Calculated properties

formula	symmetry	functional	energy above hull [meV/atom]	density [g/cm³]	formation energy with spin-orbit coupling [eV/atom]
FeI3Cl4	Imm2, orthorhombic	r²SCAN+U+rVV10	113	3.31	-0.473